Relaxed structures from a DFT study of Ge on Si's site at the C core of the basal 90° Shockley partial in SiC (P63mc)

They can include metastable forms and reference structures, such as a clean host or a free molecule. Learned potentials proposed many of the starting structures, and made any amorphous part.

The defect in the dipole's cell (C448GeSi447, charge -2), relaxed in r2SCAN:
896
Lattice="19.5527 -20.1928 -1.5565 17.7566 20.1928 1.5522 0 0 12.3107" pbc="T T T"
C 8.89 -5.504 -0.064
C 17.577 -17.966 -0.014
Si 19.369 -17.341 -0.007
C 19.457 -15.448 -0.01
Si 15.945 -14.798 -0.01
Si 21.245 -14.826 -0.012
C 15.977 -12.905 -0.011
C 21.292 -12.92 -0.012
Si 14.213 -12.278 -0.011
Si 19.519 -12.29 -0.011
Si 24.857 -12.309 -0.019
C 14.207 -10.403 -0.013
C 19.523 -10.395 -0.011
C 24.867 -10.396 -0.014
Si 12.433 -9.792 -0.014
Si 17.746 -9.767 -0.011
Si 23.085 -9.755 -0.012
Si 28.432 -9.758 -0.015
C 12.412 -7.918 -0.019
C 17.721 -7.873 -0.01
C 23.076 -7.843 -0.01
C 28.441 -7.829 -0.009
Si 8.884 -7.353 -0.036
Si 14.172 -7.284 -0.013
Si 19.49 -7.241 -0.009
Si 24.857 -7.197 -0.009
Si 30.233 -7.203 -0.016
C 14.131 -5.407 -0.009
C 19.437 -5.351 -0.008
C 24.83 -5.285 -0.003
C 30.26 -5.289 -0.021
Si 10.645 -4.886 -0.02
Si 5.407 -4.811 -0.021
Si 15.877 -4.749 -0.007
Si 21.203 -4.706 -0.009
Si 32.08 -4.688 -0.012
Si 26.619 -4.617 0.03
C 10.654 -3.055 -0.01
C 5.487 -2.927 -0.018
C 15.778 -2.859 0.001
C 21.089 -2.811 -0.011
C 32.162 -2.784 -0.016
Si 13.993 -2.256 0.004
Si 3.785 -2.235 0.011
Si 19.269 -2.197 -0.006
Si 24.645 -2.114 0.012
Si 30.374 -2.107 -0.029
C 13.79 -0.37 0.029
C 19.056 -0.312 -0.003
C 36.009 -0.306 -0.006
C 26.565 -2.685 0.09
C 4.047 -0.346 0.071
Si 5.923 0.247 0.124
Si 11.998 0.22 0.081
Si 27.169 0.536 0.37
Si 9.402 0.207 1.2
C 8.071 -3.027 1.361
Si 25.079 0.532 1.404
C 8.966 2.097 1.41
C 20.228 -17.98 1.533
Si 22.032 -17.363 1.536
C 22.121 -15.465 1.53
C 16.809 -15.432 1.527
Si 18.588 -14.813 1.527
Si 23.921 -14.849 1.523
C 13.331 -12.884 1.528
C 18.631 -12.913 1.528
C 23.961 -12.936 1.522
Si 16.864 -12.284 1.527
Si 22.185 -12.295 1.526
C 11.552 -10.412 1.526
C 16.863 -10.399 1.527
C 22.193 -10.392 1.527
C 27.541 -10.407 1.523
Si 9.776 -9.809 1.523
Si 15.088 -9.779 1.527
Si 20.411 -9.762 1.528
Si 25.76 -9.753 1.525
C 9.765 -7.944 1.511
C 15.064 -7.894 1.525
C 20.391 -7.861 1.529
C 25.761 -7.83 1.529
Si 11.531 -7.326 1.525
Si 16.826 -7.258 1.529
Si 22.167 -7.225 1.529
Si 27.548 -7.186 1.534
C 6.256 -5.457 1.515
C 11.51 -5.465 1.528
C 16.774 -5.372 1.532
C 22.12 -5.33 1.531
C 27.556 -5.267 1.546
Si 8.029 -4.876 1.456
Si 13.243 -4.788 1.529
Si 18.529 -4.727 1.531
Si 23.894 -4.674 1.533
Si 29.383 -4.655 1.532
C 2.885 -2.872 1.541
C 13.17 -2.898 1.542
C 18.416 -2.834 1.534
C 23.778 -2.781 1.536
C 29.453 -2.759 1.533
Si 6.37 -2.356 1.526
Si 11.396 -2.313 1.528
Si 16.614 -2.217 1.541
Si 21.941 -2.174 1.533
Si 33.116 -2.172 1.527
C 21.692 -0.292 1.53
C 33.36 -0.284 1.501
Si 19.894 0.328 1.54
Si 35.159 0.338 1.522
Si 29.928 0.397 1.525
C 19.723 2.222 1.541
Si 5.17 2.798 1.544
Si 10.752 2.758 1.53
Si 16.157 2.822 1.548
Si 21.468 2.865 1.539
Si 31.859 2.891 1.541
C 5.249 4.7 1.537
C 10.689 4.662 1.53
C 16.07 4.714 1.542
C 21.397 4.751 1.545
C 31.924 4.779 1.543
Si 7.055 5.31 1.51
Si 12.469 5.318 1.538
Si 17.839 5.356 1.542
Si 28.429 5.454 1.547
C 7.083 7.233 1.527
C 12.447 7.23 1.54
C 17.801 7.251 1.543
C 23.121 7.283 1.547
C 28.43 7.32 1.543
Si 10.656 7.86 1.539
Si 16.015 7.871 1.543
Si 21.344 7.887 1.544
Si 26.655 7.913 1.548
C 10.659 9.777 1.543
C 16.008 9.765 1.544
C 21.33 9.765 1.542
C 26.646 9.775 1.538
Si 14.229 10.405 1.544
Si 19.559 10.397 1.543
Si 24.87 10.382 1.539
C 24.867 12.25 1.534
C 14.251 12.31 1.546
C 19.572 12.287 1.544
Si 16.04 12.931 1.546
Si 21.347 12.899 1.542
C 16.095 14.823 1.548
C 21.388 14.78 1.543
Si 17.89 15.45 1.549
Si 27.66 -2.091 1.607
C 11.153 -0.428 1.596
C 1.339 -0.317 1.551
C 16.395 -0.332 1.559
Si 3.145 0.307 1.57
Si 14.574 0.284 1.584
C 3.347 2.195 1.552
C 14.39 2.178 1.555
C 30.083 2.288 1.557
C 24.909 2.385 1.55
Si 26.663 2.989 1.602
C 26.666 4.845 1.573
Si 23.149 5.403 1.55
C 18.002 17.344 1.555
Si 16.254 17.996 1.552
C 28.155 -0.239 1.736
C 6.741 -0.522 1.759
C 8.275 -0.526 2.472
Si 8.807 -2.355 2.905
Si 8.883 -7.341 3.045
C 8.878 -5.481 3.019
Si 10.618 -4.833 3.049
Si 24.685 -2.118 3.044
C 30.819 -0.25 3.014
C 24.408 -0.236 3.002
Si 22.554 0.36 3.05
Si 7.937 2.723 2.972
C 7.956 4.645 3.027
C 17.572 -17.965 3.065
Si 19.363 -17.342 3.067
C 19.455 -15.447 3.067
Si 15.954 -14.787 3.066
Si 21.244 -14.823 3.067
C 15.983 -12.899 3.068
C 21.29 -12.919 3.065
Si 14.215 -12.281 3.068
Si 19.518 -12.289 3.067
Si 24.859 -12.311 3.058
C 14.209 -10.406 3.067
C 19.523 -10.395 3.067
C 24.868 -10.397 3.064
Si 12.436 -9.797 3.064
Si 17.745 -9.768 3.067
Si 23.086 -9.756 3.066
Si 28.433 -9.758 3.064
C 12.419 -7.928 3.059
C 17.72 -7.874 3.068
C 23.076 -7.844 3.068
C 28.442 -7.83 3.073
Si 14.174 -7.285 3.063
Si 19.489 -7.242 3.068
Si 24.858 -7.198 3.069
Si 30.233 -7.204 3.074
C 14.134 -5.408 3.064
C 19.436 -5.352 3.07
C 24.831 -5.288 3.069
C 30.262 -5.289 3.083
Si 5.408 -4.817 3.064
Si 15.876 -4.747 3.07
Si 21.201 -4.707 3.07
Si 32.086 -4.696 3.074
Si 26.621 -4.62 3.075
C 5.494 -2.941 3.072
C 10.574 -2.94 3.057
C 15.773 -2.854 3.078
C 21.083 -2.815 3.07
C 32.181 -2.804 3.078
C 26.573 -2.688 3.079
Si 3.782 -2.245 3.08
Si 13.982 -2.248 3.085
Si 19.267 -2.199 3.074
Si 30.412 -2.111 3.07
C 3.969 -0.351 3.11
C 13.701 -0.366 3.14
C 19.047 -0.314 3.073
C 35.996 -0.303 3.075
Si 5.759 0.245 3.145
Si 0.5 0.326 3.094
Si 17.248 0.311 3.086
Si 32.562 0.362 3.05
C 6.064 2.134 3.067
C 11.661 2.119 3.094
C 17.072 2.205 3.083
C 22.353 2.247 3.08
C 32.709 2.254 3.075
C 27.524 2.375 3.148
Si 13.452 2.782 3.091
Si 18.826 2.844 3.079
Si 24.071 2.929 3.101
Si 34.487 2.871 3.077
Si 29.277 2.994 3.091
C 13.378 4.682 3.08
C 18.743 4.732 3.08
C 24.032 4.801 3.1
C 29.302 4.849 3.082
Si 9.758 5.28 3.065
Si 15.157 5.336 3.082
Si 20.502 5.374 3.082
Si 25.786 5.442 3.106
Si 31.076 5.433 3.082
C 9.763 7.21 3.076
C 15.125 7.24 3.082
C 20.465 7.263 3.082
C 25.773 7.31 3.091
Si 7.981 7.864 3.07
Si 13.335 7.862 3.082
Si 18.685 7.879 3.082
Si 23.997 7.902 3.085
Si 29.316 7.916 3.082
C 13.333 9.769 3.083
C 18.673 9.765 3.082
C 23.985 9.769 3.079
Si 11.553 10.422 3.082
Si 16.899 10.4 3.082
Si 22.213 10.39 3.08
C 11.569 12.344 3.085
C 16.919 12.297 3.084
C 22.218 12.27 3.08
Si 18.699 12.919 3.084
Si 23.991 12.868 3.073
Si 13.366 12.953 3.084
C 18.752 14.807 3.086
C 13.411 14.851 3.085
Si 20.537 15.429 3.084
Si 15.221 15.467 3.087
C 15.326 17.363 3.088
Si 18.907 17.983 3.094
Si 11.82 0.218 3.188
Si 27.878 0.562 3.443
Si 8.334 0.216 4.295
C 8.056 -3.007 4.495
Si 29.968 0.537 4.471
C 8.793 2.083 4.503
C 20.226 -17.977 4.606
Si 22.033 -17.356 4.61
C 22.121 -15.461 4.603
C 16.807 -15.435 4.606
Si 23.919 -14.851 4.596
Si 18.589 -14.811 4.608
C 13.328 -12.892 4.607
C 18.631 -12.912 4.606
C 23.961 -12.936 4.597
Si 16.864 -12.284 4.607
Si 22.184 -12.296 4.603
C 11.552 -10.412 4.603
C 16.862 -10.397 4.606
C 22.193 -10.393 4.605
C 27.54 -10.407 4.599
Si 9.776 -9.81 4.598
Si 15.088 -9.776 4.605
Si 20.411 -9.762 4.606
Si 25.761 -9.752 4.603
C 9.766 -7.947 4.583
C 15.063 -7.892 4.604
C 20.393 -7.859 4.607
C 25.761 -7.828 4.607
Si 11.53 -7.324 4.589
Si 16.825 -7.257 4.606
Si 22.17 -7.222 4.607
Si 27.544 -7.178 4.612
C 6.257 -5.463 4.597
C 11.508 -5.46 4.582
C 16.773 -5.372 4.609
C 22.126 -5.324 4.608
C 27.535 -5.244 4.624
Si 8.02 -4.867 4.555
Si 13.249 -4.799 4.603
Si 18.528 -4.726 4.61
Si 23.904 -4.668 4.607
Si 29.339 -4.605 4.609
C 2.888 -2.867 4.621
C 13.183 -2.919 4.613
C 18.414 -2.834 4.613
C 23.812 -2.766 4.599
C 29.338 -2.633 4.605
Si 11.416 -2.365 4.625
Si 6.374 -2.296 4.608
Si 16.614 -2.217 4.617
Si 21.953 -2.172 4.603
Si 33.126 -2.173 4.608
C 1.356 -0.318 4.641
C 16.406 -0.331 4.623
C 21.693 -0.293 4.58
C 33.358 -0.283 4.606
Si 14.596 0.287 4.64
Si 19.893 0.327 4.602
Si 35.157 0.34 4.618
Si 25.117 0.388 4.601
C 3.363 2.19 4.634
C 14.398 2.181 4.623
C 19.72 2.221 4.616
C 24.955 2.286 4.632
C 30.141 2.388 4.62
Si 10.679 2.685 4.598
Si 5.196 2.785 4.631
Si 16.161 2.825 4.621
Si 21.463 2.865 4.617
Si 31.893 2.935 4.618
C 10.656 4.621 4.611
C 5.257 4.69 4.616
C 16.074 4.715 4.619
C 21.395 4.752 4.621
C 26.664 4.833 4.649
C 31.942 4.807 4.619
Si 7.063 5.295 4.587
Si 12.452 5.296 4.617
Si 17.842 5.357 4.619
Si 23.143 5.415 4.627
Si 28.43 5.444 4.632
C 7.086 7.224 4.605
C 12.439 7.217 4.618
C 17.802 7.252 4.62
C 23.117 7.29 4.624
C 28.43 7.314 4.623
Si 10.655 7.856 4.615
Si 16.015 7.871 4.62
Si 21.342 7.89 4.621
Si 26.656 7.912 4.626
C 10.659 9.775 4.619
C 16.008 9.766 4.621
C 21.329 9.767 4.62
C 26.646 9.773 4.616
Si 14.23 10.406 4.621
Si 19.558 10.397 4.621
Si 24.871 10.384 4.617
C 14.251 12.312 4.622
C 19.571 12.286 4.622
C 24.868 12.254 4.611
Si 16.04 12.932 4.623
Si 21.346 12.898 4.62
C 16.094 14.824 4.625
C 21.388 14.778 4.621
Si 17.89 15.453 4.626
C 18.001 17.348 4.632
Si 16.25 17.998 4.629
Si 27.382 -2.064 4.673
C 6.589 -0.402 4.688
Si 3.173 0.302 4.665
Si 26.669 2.971 4.674
C 11.024 -0.537 4.835
C 26.891 -0.232 4.798
C 9.481 -0.555 5.512
Si 8.973 -2.385 5.969
C 17.577 -17.966 6.141
Si 19.369 -17.341 6.148
C 19.457 -15.448 6.145
Si 15.945 -14.798 6.145
Si 21.245 -14.826 6.143
C 15.977 -12.905 6.144
C 21.292 -12.92 6.143
Si 14.213 -12.278 6.144
Si 19.519 -12.29 6.144
Si 24.857 -12.309 6.136
C 14.207 -10.403 6.143
C 19.523 -10.395 6.144
C 24.867 -10.395 6.141
Si 12.433 -9.793 6.141
Si 17.746 -9.767 6.145
Si 23.085 -9.755 6.143
Si 28.432 -9.758 6.139
C 12.412 -7.918 6.136
C 17.721 -7.873 6.145
C 23.076 -7.843 6.146
C 28.441 -7.829 6.146
Si 8.884 -7.354 6.12
Si 14.172 -7.284 6.143
Si 19.49 -7.241 6.146
Si 24.857 -7.197 6.146
Si 30.233 -7.203 6.138
C 8.889 -5.505 6.092
C 14.131 -5.407 6.146
C 19.437 -5.351 6.147
C 30.26 -5.289 6.134
Si 10.644 -4.889 6.135
Si 5.407 -4.811 6.133
Si 15.876 -4.749 6.149
Si 21.203 -4.706 6.146
Si 32.08 -4.688 6.143
C 10.652 -3.059 6.145
C 5.488 -2.926 6.136
C 21.089 -2.811 6.144
C 32.162 -2.784 6.139
Si 19.269 -2.197 6.15
Si 30.374 -2.107 6.127
C 24.232 -0.26 6.104
C 36.009 -0.306 6.149
C 30.639 -0.217 6.079
Si 22.489 0.351 6.129
Si 32.497 0.373 6.126
C 11.687 2.121 6.135
Si 7.946 2.722 6.091
C 7.958 4.647 6.126
Si 9.759 5.285 6.144
Si 7.981 7.864 6.147
C 24.83 -5.285 6.152
Si 26.619 -4.617 6.185
C 15.776 -2.858 6.156
C 26.565 -2.685 6.245
Si 13.991 -2.254 6.158
Si 3.786 -2.234 6.165
Si 24.645 -2.114 6.168
C 13.785 -0.366 6.182
C 4.049 -0.345 6.226
C 19.057 -0.312 6.152
Si 11.989 0.228 6.224
Si 0.493 0.327 6.166
Si 17.244 0.31 6.165
C 6.096 2.142 6.183
C 17.07 2.204 6.161
C 22.344 2.247 6.152
C 32.697 2.255 6.155
C 27.514 2.353 6.226
Si 13.464 2.795 6.152
Si 18.826 2.841 6.158
Si 24.065 2.933 6.154
Si 29.272 2.946 6.175
Si 34.48 2.864 6.156
C 13.383 4.689 6.155
C 18.742 4.73 6.159
C 24.029 4.803 6.159
C 29.295 4.819 6.168
Si 15.16 5.339 6.156
Si 20.502 5.372 6.16
Si 25.786 5.441 6.181
Si 31.068 5.419 6.16
C 9.764 7.213 6.152
C 15.126 7.241 6.158
C 20.465 7.262 6.16
C 25.772 7.309 6.167
Si 13.335 7.861 6.156
Si 18.685 7.878 6.16
Si 23.997 7.902 6.163
Si 29.316 7.916 6.16
C 13.335 9.766 6.158
C 18.673 9.765 6.16
C 23.985 9.769 6.157
Si 11.555 10.417 6.158
Si 16.899 10.4 6.16
Si 22.213 10.39 6.158
C 11.574 12.334 6.162
C 16.919 12.298 6.162
C 22.217 12.269 6.157
Si 18.699 12.92 6.161
Si 23.991 12.865 6.152
Si 13.368 12.95 6.163
C 13.416 14.848 6.167
C 18.752 14.808 6.163
Si 20.537 15.431 6.163
Si 15.223 15.467 6.165
C 15.332 17.363 6.169
Si 18.91 17.983 6.175
Si 5.926 0.248 6.278
Si 27.169 0.536 6.525
Si 9.402 0.206 7.358
C 8.07 -3.029 7.517
Si 8.029 -4.877 7.612
Si 25.079 0.532 7.559
C 8.965 2.096 7.57
C 20.228 -17.98 7.688
Si 22.032 -17.364 7.69
C 22.121 -15.465 7.685
C 16.809 -15.432 7.682
Si 18.588 -14.813 7.682
Si 23.921 -14.849 7.678
C 13.331 -12.884 7.684
C 18.631 -12.913 7.683
C 23.961 -12.936 7.677
Si 16.864 -12.284 7.682
Si 22.185 -12.296 7.681
C 11.552 -10.412 7.681
C 16.863 -10.399 7.682
C 22.193 -10.392 7.682
C 27.539 -10.404 7.678
Si 9.776 -9.809 7.679
Si 15.088 -9.779 7.682
Si 20.411 -9.762 7.683
Si 25.76 -9.752 7.68
C 9.765 -7.944 7.666
C 15.064 -7.894 7.681
C 20.391 -7.861 7.684
C 25.761 -7.829 7.685
Si 11.531 -7.326 7.681
Si 16.826 -7.258 7.684
Si 22.167 -7.225 7.684
Si 27.548 -7.186 7.69
C 6.256 -5.457 7.67
C 11.51 -5.465 7.684
C 16.774 -5.372 7.687
C 22.12 -5.33 7.686
C 27.556 -5.267 7.702
Si 13.244 -4.788 7.684
Si 18.528 -4.727 7.687
Si 23.894 -4.674 7.689
Si 29.383 -4.655 7.688
C 2.885 -2.872 7.696
C 13.17 -2.898 7.696
C 18.416 -2.834 7.689
C 23.778 -2.781 7.691
C 29.453 -2.759 7.688
Si 6.37 -2.356 7.681
Si 11.396 -2.314 7.679
Si 16.614 -2.217 7.696
Si 21.941 -2.174 7.688
Si 33.116 -2.172 7.682
C 11.154 -0.429 7.743
C 1.339 -0.317 7.705
C 16.395 -0.331 7.713
C 21.692 -0.292 7.686
C 33.36 -0.284 7.656
Si 3.145 0.307 7.723
Si 14.574 0.285 7.736
Si 19.894 0.328 7.695
Si 35.159 0.338 7.677
Si 29.928 0.397 7.68
C 3.346 2.194 7.704
C 14.389 2.178 7.7
C 19.723 2.222 7.697
C 30.083 2.288 7.712
C 24.909 2.385 7.706
Si 5.169 2.798 7.694
Si 10.752 2.757 7.66
Si 16.157 2.822 7.698
Si 21.468 2.865 7.695
Si 31.859 2.891 7.697
C 5.249 4.7 7.691
C 10.689 4.662 7.686
C 16.07 4.714 7.697
C 21.397 4.751 7.7
C 26.666 4.845 7.728
C 31.924 4.779 7.699
Si 7.055 5.31 7.665
Si 12.469 5.318 7.694
Si 17.839 5.356 7.697
Si 23.149 5.403 7.706
Si 28.429 5.454 7.703
C 7.083 7.233 7.682
C 12.447 7.23 7.696
C 17.801 7.251 7.698
C 23.121 7.283 7.702
C 28.43 7.32 7.698
Si 10.656 7.86 7.691
Si 16.015 7.871 7.698
Si 21.344 7.887 7.699
Si 26.655 7.913 7.703
C 10.659 9.777 7.696
C 16.008 9.765 7.699
C 21.33 9.765 7.697
C 26.646 9.775 7.693
Si 14.229 10.405 7.698
Si 19.559 10.397 7.698
Si 24.87 10.382 7.695
C 24.866 12.249 7.69
C 14.251 12.31 7.701
C 19.572 12.287 7.699
Si 16.04 12.931 7.701
Si 21.347 12.899 7.697
C 16.095 14.823 7.704
C 21.388 14.78 7.698
Si 17.89 15.45 7.704
C 18.002 17.344 7.71
Si 16.254 17.996 7.707
Si 27.66 -2.091 7.762
Si 26.663 2.989 7.757
C 6.74 -0.522 7.913
C 28.155 -0.239 7.892
C 8.272 -0.529 8.627
Si 8.806 -2.356 9.06
Si 7.917 2.724 9.119
C 17.573 -17.966 9.221
Si 19.363 -17.343 9.222
C 19.455 -15.447 9.223
Si 15.954 -14.787 9.222
Si 21.244 -14.823 9.223
C 15.983 -12.899 9.223
C 21.291 -12.919 9.22
Si 14.215 -12.281 9.224
Si 19.519 -12.29 9.222
Si 24.859 -12.31 9.214
C 14.209 -10.406 9.222
C 19.523 -10.395 9.222
C 24.868 -10.396 9.219
Si 12.436 -9.797 9.22
Si 17.745 -9.768 9.222
Si 23.085 -9.756 9.221
Si 28.432 -9.757 9.219
C 12.419 -7.928 9.214
C 17.72 -7.874 9.223
C 23.075 -7.844 9.223
C 28.441 -7.829 9.228
Si 8.883 -7.34 9.2
Si 14.175 -7.285 9.218
Si 19.49 -7.242 9.223
Si 24.858 -7.198 9.224
Si 30.233 -7.204 9.23
C 8.879 -5.48 9.175
C 14.134 -5.408 9.219
C 19.436 -5.352 9.226
C 24.831 -5.288 9.225
C 30.262 -5.289 9.239
Si 5.407 -4.818 9.219
Si 10.618 -4.831 9.205
Si 15.876 -4.748 9.226
Si 21.201 -4.707 9.225
Si 32.086 -4.696 9.229
Si 26.621 -4.619 9.231
C 5.492 -2.942 9.227
C 10.575 -2.937 9.212
C 15.775 -2.855 9.233
C 21.083 -2.815 9.226
C 32.181 -2.804 9.233
C 26.573 -2.688 9.234
Si 3.781 -2.246 9.235
Si 13.984 -2.25 9.24
Si 19.267 -2.199 9.229
Si 24.685 -2.118 9.2
Si 30.412 -2.111 9.225
C 19.046 -0.314 9.228
C 30.819 -0.25 9.169
C 35.996 -0.303 9.23
C 24.408 -0.236 9.157
Si 0.499 0.325 9.249
Si 17.248 0.311 9.241
Si 22.554 0.36 9.205
Si 32.562 0.362 9.205
C 6.051 2.133 9.218
C 11.693 2.1 9.191
C 17.07 2.206 9.237
C 22.352 2.247 9.236
C 32.709 2.255 9.231
Si 13.461 2.783 9.237
Si 18.825 2.843 9.234
Si 34.487 2.871 9.233
Si 29.277 2.994 9.247
C 7.955 4.646 9.182
C 13.378 4.683 9.236
C 18.743 4.731 9.236
C 29.302 4.849 9.238
Si 9.755 5.294 9.215
Si 15.158 5.337 9.237
Si 20.502 5.374 9.237
Si 31.076 5.433 9.237
C 9.76 7.22 9.227
C 15.125 7.241 9.237
C 20.465 7.263 9.238
C 25.773 7.31 9.246
Si 7.979 7.868 9.224
Si 13.336 7.866 9.236
Si 18.685 7.879 9.237
Si 23.997 7.902 9.241
Si 29.316 7.916 9.238
C 13.333 9.771 9.237
C 18.673 9.765 9.237
C 23.985 9.769 9.235
Si 11.553 10.423 9.236
Si 16.899 10.4 9.237
Si 22.213 10.39 9.236
C 11.569 12.345 9.24
C 16.919 12.297 9.239
C 22.217 12.27 9.235
Si 18.699 12.919 9.239
Si 23.991 12.868 9.228
Si 13.366 12.953 9.239
C 18.752 14.807 9.242
C 13.411 14.851 9.24
Si 20.537 15.429 9.239
Si 15.221 15.467 9.242
C 15.327 17.363 9.243
Si 18.907 17.983 9.249
C 3.966 -0.351 9.265
C 13.707 -0.37 9.293
Si 5.754 0.243 9.298
Si 11.832 0.211 9.331
C 27.524 2.375 9.303
Si 24.071 2.929 9.256
C 24.032 4.801 9.255
Si 25.785 5.442 9.262
Si 27.878 0.562 9.599
Si 8.319 0.206 10.45
Si 29.968 0.537 10.627
C 9.767 -7.946 10.739
Si 11.53 -7.324 10.744
C 11.508 -5.459 10.737
Si 8.02 -4.866 10.711
C 8.055 -3.006 10.651
C 21.692 -0.292 10.735
C 8.716 2.065 10.658
Si 7.062 5.296 10.743
C 20.226 -17.977 10.762
Si 22.033 -17.356 10.768
C 22.121 -15.462 10.759
C 16.807 -15.435 10.761
Si 23.919 -14.851 10.752
Si 18.589 -14.811 10.763
C 13.328 -12.891 10.763
C 18.631 -12.912 10.762
C 23.961 -12.936 10.753
Si 16.864 -12.284 10.763
Si 22.185 -12.296 10.758
C 11.552 -10.412 10.759
C 16.863 -10.397 10.762
C 22.193 -10.393 10.76
C 27.539 -10.404 10.755
Si 9.776 -9.81 10.754
Si 15.088 -9.776 10.76
Si 20.411 -9.762 10.761
Si 25.76 -9.751 10.758
C 15.063 -7.892 10.759
C 20.393 -7.859 10.762
C 25.76 -7.827 10.763
Si 16.825 -7.258 10.761
Si 22.17 -7.222 10.763
Si 27.544 -7.177 10.767
C 6.257 -5.463 10.752
C 16.773 -5.372 10.764
C 22.126 -5.324 10.764
C 27.535 -5.244 10.78
Si 13.249 -4.799 10.758
Si 18.528 -4.726 10.765
Si 23.904 -4.668 10.762
Si 29.339 -4.605 10.764
C 2.888 -2.867 10.776
C 13.184 -2.919 10.768
C 18.415 -2.834 10.768
C 23.811 -2.766 10.754
C 29.338 -2.633 10.76
Si 11.418 -2.361 10.781
Si 6.37 -2.299 10.763
Si 16.615 -2.217 10.772
Si 21.952 -2.172 10.758
Si 33.126 -2.173 10.764
Si 27.382 -2.064 10.828
C 6.58 -0.407 10.843
C 1.355 -0.318 10.796
C 16.407 -0.331 10.779
C 33.358 -0.283 10.762
Si 3.171 0.301 10.82
Si 14.597 0.285 10.795
Si 19.892 0.327 10.757
Si 35.157 0.34 10.774
Si 25.117 0.388 10.756
C 3.361 2.19 10.79
C 14.397 2.18 10.778
C 19.719 2.221 10.771
C 24.955 2.286 10.787
C 30.141 2.388 10.775
Ge 10.665 2.68 10.759
Si 5.191 2.785 10.786
Si 16.161 2.825 10.776
Si 21.462 2.865 10.772
Si 31.894 2.935 10.774
Si 26.669 2.971 10.83
C 5.256 4.69 10.771
C 10.655 4.689 10.766
C 16.074 4.716 10.775
C 21.394 4.752 10.776
C 26.664 4.833 10.804
C 31.942 4.807 10.774
Si 12.457 5.311 10.771
Si 17.842 5.357 10.775
Si 23.143 5.415 10.782
Si 28.43 5.444 10.787
C 7.087 7.226 10.76
C 12.443 7.227 10.773
C 17.802 7.253 10.776
C 23.117 7.29 10.779
C 28.43 7.314 10.779
Si 10.654 7.859 10.77
Si 16.016 7.872 10.775
Si 21.342 7.89 10.777
Si 26.656 7.912 10.782
C 10.658 9.777 10.774
C 16.008 9.766 10.776
C 21.329 9.767 10.775
C 26.646 9.773 10.771
Si 14.23 10.407 10.776
Si 19.558 10.397 10.776
Si 24.871 10.384 10.772
C 14.251 12.313 10.778
C 19.571 12.286 10.777
C 24.868 12.254 10.767
Si 16.04 12.932 10.778
Si 21.346 12.898 10.775
C 16.095 14.824 10.78
C 21.387 14.777 10.776
Si 17.89 15.453 10.781
C 18.001 17.348 10.787
Si 16.25 17.997 10.784
C 11.03 -0.528 10.991
C 26.891 -0.232 10.953
C 9.482 -0.55 11.664
Si 8.974 -2.384 12.124
C 30.639 -0.217 12.235
C 24.232 -0.26 12.259
Si 0.493 0.327 12.321
Si 17.243 0.31 12.321
Si 22.489 0.351 12.285
Si 32.497 0.373 12.281
C 6.085 2.141 12.343
C 17.068 2.204 12.318
C 22.343 2.247 12.307
C 32.697 2.255 12.31
Si 7.927 2.721 12.253
Si 13.476 2.796 12.317
Si 18.825 2.84 12.314
Si 24.065 2.933 12.309
Si 29.272 2.946 12.33
Si 34.48 2.864 12.312
C 7.957 4.647 12.281
C 13.384 4.691 12.31
C 18.742 4.73 12.314
C 24.029 4.803 12.314
C 29.295 4.819 12.324
Si 9.755 5.299 12.306
Si 15.161 5.34 12.312
Si 20.502 5.372 12.315
Si 25.786 5.441 12.336
Si 31.068 5.419 12.315
C 9.761 7.223 12.312
C 15.127 7.242 12.314
C 20.465 7.262 12.316
C 25.772 7.309 12.322
Si 7.98 7.868 12.303
Si 13.337 7.865 12.312
Si 18.685 7.878 12.315
Si 23.997 7.902 12.318
Si 29.316 7.916 12.315
C 13.335 9.769 12.314
C 18.673 9.765 12.315
C 23.985 9.769 12.312
Si 11.555 10.418 12.314
Si 16.899 10.4 12.316
Si 22.213 10.39 12.313
C 11.574 12.334 12.318
C 16.918 12.298 12.317
C 22.217 12.269 12.313
Si 18.699 12.92 12.316
Si 23.992 12.866 12.308
Si 13.368 12.95 12.319
C 13.417 14.848 12.322
C 18.752 14.808 12.319
Si 20.537 15.431 12.318
Si 15.223 15.467 12.321
C 15.332 17.363 12.324
Si 18.91 17.983 12.33
C 11.722 2.104 12.353
C 27.514 2.353 12.381
